Calculated properties

[DFT-r2SCAN] Cl substitution for Si at the (114)[11̄0] symmetric tilt GB in C11b-type MoSi₂, substitutional at a Si site 2.5 Å from the GB plane, one solute per 0.81 nm² (remark: not checked against measurements): ΔE_seg from a substitutional site in bulk MoSi₂ (negative = attractive) = -0.73 eV